DFT results

Formula  Space group  Case  Functional  Remark  Result
C  Fd-3m  O on C's site next to O on C's site, in its lowest form at each charge  HSE06  the spin is unsure  transition level above valence band (+1/0) 2.20 eV; pressure coefficient of the transition level's height above the valence band (+1/0) 11 meV/GPa; pressure coefficient of the transition level's depth below the conduction band (+1/0) -6 meV/GPa
N on S's site beside N on S's site in the same plane in free-standing monolayer 2H-MoS2  -  -  HSE06  a charge is only barely stable; such values missed their lab check  transition level above valence band (-1/-2) 2.21 eV; transition level below conduction band (-1/-2) 0.01 eV; transition level relative to the vacuum level (-1/-2) -4.17 eV
InGaZnO4  P2/m  vacancy of In next to a vacancy of O, with its cations ordered, on the In site with 6 O neighbours at a mean 2.19 Å and the O site with 3 In + 1 Zn neighbours at a mean 2.12 Å, net spin 1 μB at charge +2 and 2 μB at charge +1, in a metastable form at charge +1  DD-r²SCAN  one charge is never the lowest (negative U)  transition level above valence band (+2/+1) 3.61 eV; transition level below conduction band (+2/+1) 0.47 eV
interstitial O in amorphous In-Ga-Zn-O with an In:Ga:Zn atomic ratio of 1:3:2  -  at a site where it rests at charge 0 as a peroxide ion, with O bonded to Ga at 1.87 Å, Zn at 2.13 Å, In at 2.46 Å, and O bonded to In at 2.18 Å, In at 2.26 Å  HSE06  a learned potential made the glass; not checked against measurements, and a related check on crystals missed; one site in one model  transition level above valence band (0/-2) 1.65 eV
wurtzite AlN  P63mc  N on Al's site, net spin 1 μB at charge +3 and 0 μB at charge +2, in a metastable form at charge +2  DD-r²SCAN  -  transition level above valence band (+3/+2) 1.13 eV; transition level below conduction band (+3/+2) 5.52 eV
4H-SiC  -  C-site B next to Si-site B, charge-state-specific ground-state geometry  DD-r²SCAN  not checked against measurements  transition level above valence band (0/-1) 1.52 eV; pressure coefficient of the transition level's height above the valence band (0/-1) -7 meV/GPa; pressure coefficient of the transition level's depth below the conduction band (0/-1) 10 meV/GPa
monoclinic HfO₂  -  Ta at an interstitial site, net magnetization 1 μB (q = +4), 0 μB (q = +3)  DD-r²SCAN  the spin is unsure; an unsure charge correction  transition level above valence band (+4/+3) 3.61 eV; transition level below conduction band (+4/+3) 2.97 eV
amorphous indium zinc oxide (1:2 In:Zn) with one O replaced by N  -  O site originally coordinated by three Zn at 1.92, 1.99 and 2.06 Å and one In at 2.28 Å  HSE06  a learned potential made the glass; not checked against measurements, and a related check on crystals missed; one site in one model  transition level above valence band (+1/-1) 1.86 eV